Calculated properties

Q: What does RPBE give for hcp Pt(11-20) (slab thickness = 9.7 Å) (remark: doubtful: it includes the strain energy of another functional's geometry)?
A: The surface energy γ is 1.73 J m⁻².
In experiments on Pt (Fm-3m), the mean surface energy is 2.28 J/m² (solid at melting point).

Q: What does DFT-PBE give for RuCuAl4 [I422]?
A: The cell parameter a is 5.996 Å, the unit cell dimension c is 5.169 Å, the ρ_calc is 4.870 g/cm³, the average nearest-neighbor distance is 2.564 Å and the mean nearest-neighbour (NN) distance of copper for a coordination number of 10 is 2.568 Å.